Formula	Case	Method	Remark	Result
bare Cu(111)	reaction [C2H2N3]* + Ru(EtCp)2 → EtCp* + [C2H2N3]Ru(EtCp)* (Ru(EtCp)2 = bis(ethylcyclopentadienyl)ruthenium) at a full inhibitor layer of 1,2,4-triazole (bound by triazole → C2H2N3* + ½ H2; 5.4 per nm²), 1.48 nm² cell	r2SCAN+rVV10	not checked against measurements; from a constrained structure, not a true saddle; its electronic state is in doubt	transition-state energy (relative to the separated reactants) 3.56 eV; activation barrier (from the adsorbed state) 4.31 eV
clean (10$\bar{1}$0) surface of ruthenium	reaction [C5H14NSi]* + HfCl4 → Cl* + [C5H14NSi]HfCl3* at a full inhibitor layer of (dimethylamino)trimethylsilane (bound by SiMe3(NMe2) → SiC5H14N* + ½ H2; 2.2 per nm²), 0.92 nm² periodic slab model	r2SCAN+rVV10	not checked against measurements; from a constrained structure, not a true saddle; its electronic state is in doubt; r2SCAN+rVV10's magnetism here may be an artefact	transition-state energy (relative to the separated reactants) -0.46 eV; activation barrier (from the adsorbed state) 0.48 eV
methylated amorphous SiO$_2$ with 2.8 × 10¹⁴ Si-CH$_3$/cm² and 1.4 × 10¹⁴ OH/cm² (SiOCH model)	reaction O-H* + Ru(EtCp)2 → O-Ru(EtCp)* + EtCpH (Ru(EtCp)2 = bis(ethylcyclopentadienyl)ruthenium) at a full inhibitor layer of (3-aminopropyl)triethoxysilane (bound by APTES + H* → SiC7H18NO2* + C2H6O; 0.7 per nm²), 1.45 nm² periodic slab model	ωB97M-V//r2SCAN+rVV10	not checked against measurements; one patch of a glass that a learned potential made; the slab may have a lower form	transition-state energy (relative to the separated reactants) 2.12 eV; activation barrier (from the adsorbed state) 3.07 eV; shift of the transition-state energy by the inhibitor (inhibited less uninhibited surface, each at its best site) 0.68 eV; reaction energy (from the separated reactants to the adsorbed products) 1.30 eV; reaction energy (from the separated reactants to the separated products) 2.63 eV
bare TiN(100)	reaction [C4H3S]* + Mo(CO)6 → [C4H3S]Mo(CO)5* + CO at a full inhibitor layer of thiophene (bound by thiophene → C4H3S* + ½ H2; 3.9 per nm²), 1.78 nm² cell	rev-vdW-DF2//r2SCAN+rVV10	not checked against measurements	transition-state energy (relative to the separated reactants) 0.86 eV
clean (110) surface of tungsten	reaction [C3H2N2]H* + HfCl4 → [C3H2N2]HfCl3* + HCl at a full inhibitor layer of imidazole (bound by imidazole → C3H3N2* + ½ H2; 6.1 per nm²), 1.48 nm² periodic slab model	r2SCAN+rVV10	not checked against measurements	transition-state energy (relative to the separated reactants) 0.84 eV; activation barrier (from the adsorbed state) 1.99 eV; reaction energy (from the separated reactants to the adsorbed products) 0.63 eV; reaction energy (from the separated reactants to the separated products) 0.95 eV
hydroxylated monoclinic HfO$_2$($\bar{1}$11) surface with 2.3 terminal and 2.3 bridging OH groups per nm²	reaction O-[C3H9Si]* + HfCl4 → O-HfCl3* + [C3H9Si]Cl at a full inhibitor layer of (dimethylamino)trimethylsilane (bound by SiMe3(NMe2) + H* → SiC3H9* + C2H7N; 3.1 per nm²), 1.31 nm² periodic slab model	optB88-vdW//r2SCAN+rVV10	not checked against measurements; a higher saddle may lie on the way	transition-state energy (relative to the separated reactants) 2.15 eV; activation barrier (from the adsorbed state) 2.59 eV
disordered RuO2 layer on Ru(0001), with 3.8 OH per nm² (a model of ruthenium's native oxide)	reaction O-H* + Ru(EtCp)2 → O-Ru(EtCp)* + EtCpH (Ru(EtCp)2 = bis(ethylcyclopentadienyl)ruthenium) at a full inhibitor layer of pyridine (bound by pyridine → pyridine*; 1.9 per nm²), less one molecule per cell,, 1.57 nm² cell	optB88-vdW//r2SCAN+rVV10	not checked against measurements; its electronic state is in doubt; one patch of a glass that a learned potential made	transition-state energy (relative to the separated reactants) 0.16 eV; activation barrier (from the adsorbed state) 1.83 eV; shift of the transition-state energy by the inhibitor (inhibited less uninhibited surface, each at its best site) 0.06 eV; reaction energy (from the separated reactants to the adsorbed products) -0.36 eV; reaction energy (from the separated reactants to the separated products) 0.98 eV
clean (110) surface of molybdenum	reaction MoF6 → MoF6* (between the inhibitors) at a full inhibitor layer of trimethoxy(propyl)silane (bound by Si(nPr)(OMe)3 → SiC5H13O2* + CH2O* + ½ H2; 2.0 per nm²), 1.54 nm² periodic slab model	rev-vdW-DF2//r2SCAN+rVV10	not checked against measurements; the top may be a constrained point on the way into the layer	transition-state energy (relative to the separated reactants) -1.40 eV
ZnO(0001) (wurtzite, hydroxylated, bridging OH 5.6/nm²)	reaction HfCl4 → HfCl3* + Cl* at a full inhibitor layer of butanethiol (bound by BuSH + OH* → C4H9S* + H2O; 5.5 per nm²), less one molecule per cell,, 1.44 nm² periodic slab model	HSE06-D3(BJ)//r2SCAN+rVV10	not checked against measurements; the polar slab has an unscreened field; the top may be a constrained point on the way into the layer; the top of the way in, as none of the reaction's own was located	transition-state energy (relative to the separated reactants) 0.10 eV
a-Al$_2$O$_3$ with an OH site density of 7.2 sites/nm²	reaction C10H23Si* + H2 → C10H24Si + H* at a full inhibitor layer of (dimethylamino)dimethyl(octyl)silane (bound by SiMe2(nOct)(NMe2) + H* → SiC10H23* + C2H7N; 2.7 per nm²), 1.11 nm² periodic slab model	optB88-vdW//r2SCAN+rVV10	r2SCAN+rVV10 missed its lab check on layers' densities and losses; a lower path may exist; crowded by its periodic images; one patch of a glass that a learned potential made; the slab has a lower form	transition-state energy (relative to the separated reactants) 2.29 eV
clean (111) surface of rhodium	reaction [C4H9S]* + Hf(NMe2)4 → NMe2* + [C4H9S]Hf(NMe2)3 (Hf(NMe2)4 = tetrakis(dimethylamido)hafnium) at a full inhibitor layer of butanethiol (bound by BuSH → C4H9S* + ½ H2; 7.0 per nm²), less one molecule per cell,, 0.99 nm² periodic slab model	rev-vdW-DF2//r2SCAN+rVV10	not checked against measurements; a surface atom is drawn up, over an unknown barrier; an inhibitor lifts off the surface, over an unknown barrier; from a constrained structure, not a true saddle; its electronic state is in doubt; r2SCAN+rVV10's magnetism here may be an artefact; the reference layer relaxed to a lower form	transition-state energy (relative to the separated reactants) 3.24 eV; activation barrier (from the adsorbed state) 3.82 eV
NH$_2$/NH-terminated amorphous Si$_3$N$_4$ (4.3 NH$_2$/nm², 4.3 NH/nm²)	reaction [C2H3O2]* + MoCp2H2 → H* + [C2H3O2]MoH(C5H5)2 (MoCp2H2 = bis(cyclopentadienyl)dihydridomolybdenum) at a full inhibitor layer of acetic acid (bound by AcOH + NH2* → C2H3O2* + NH3; 4.3 per nm²), less one molecule per cell,, 1.16 nm² periodic slab model	ωB97M-V//r2SCAN+rVV10	not checked against measurements; a higher saddle may lie on the way; an unconfirmed saddle; its edge-sharing tetrahedra may be unusually reactive; one patch of a glass that a learned potential made; the slab has a lower form	transition-state energy (relative to the separated reactants) 2.15 eV; activation barrier (from the adsorbed state) 3.16 eV
bare C54-phase TiSi$_2$(001)	reaction C2H3O2* + H2O → AcOH + OH* at a full inhibitor layer of acetic acid (bound by AcOH → C2H3O2* + H*; 3.2 per nm²), 1.57 nm² periodic slab model	RPBE//r2SCAN+rVV10	r2SCAN+rVV10 missed its lab check on layers' densities and losses; the slab has a lower form	transition-state energy (relative to the separated reactants) 0.36 eV; reaction energy (from the separated reactants to the adsorbed products) 0.18 eV; reaction energy (from the separated reactants to the separated products) 0.61 eV; desorption energy of the gaseous product 0.43 eV